Y8C3NS4 (R-3m), neutral S vacancy (site 1 of 2), 32-atom cell; AM05; density of states N(E) averaged over approximately E_F ± 0.4 eV 0.239 states/eV per atom
TiTaNi2Al2Si2 (Pmm2); SCAN+rVV10; density of states N(E) averaged over approximately E_F ± 0.4 eV 0.640 states/eV per atom
tetragonal HfZrAg (P4/nmm), neutral vacancy on the hafnium sublattice, calculated in a cell of 24 atoms; HSE; density of states N(E) averaged over approximately E_F ± 0.4 eV 0.685 states/eV per atom
WRu3Si2 (P4/mmm), neutral W vacancy, 24-atom cell; HSE; density of states N(E) averaged over approximately E_F ± 0.4 eV 0.293 states/eV per atom
rhombohedral TiTaCo3Cu (R3m); DFT-LDA; density of states N(E) averaged over approximately E_F ± 0.4 eV 1.337 states/eV per atom
trigonal Mg3Au (P31m), substitutional nickel impurity at the gold site, substituted fraction x = 1/18; HISS; density of states N(E) averaged over approximately E_F ± 0.4 eV 0.243 states/eV per atom
orthorhombic Ca3Zn (Cmcm), substitutional zirconium impurity at the calcium site (6-fold site), substituted fraction x = 1/18; GGA-PBEsol; density of states N(E) averaged over approximately E_F ± 0.4 eV 1.099 states/eV per atom
hexagonal WNi7 (P-6m2), substitutional cobalt impurity at the nickel site (site 3 of 3), substituted fraction x = 1/21; WC; density of states N(E) averaged over approximately E_F ± 0.4 eV 1.361 states/eV per atom